- rhombohedral InGaSSe (space group R3m), isolated sheet, 1-layer-thick film: PBE+D3(BJ) (remark: doubtful) valence band maximum below the vacuum level 6.39 eV
- rhombohedral ordered InSe₀.₅S₀.₅ (space group R3m), isolated sheet, 2 ML: PBE+D3(BJ) (remark: doubtful) valence band maximum below the vacuum level 5.68 eV
- Cd2Zn3S3Te2 (space group R3m), (11-20) surface, 8.4 Å film: DFT (PBE) valence band maximum below the vacuum level 5.40 eV
- orthorhombic SnO (tin monoxide) (space group Pmn2₁), isolated sheet, 2 ML: HSE06 hybrid DFT valence band maximum below the vacuum level 5.76 eV; vs experimental value: SnO (P4/nmm): ionisation energy 4.65 eV (film, p-type, measured in air, photoelectron spectroscopy in air)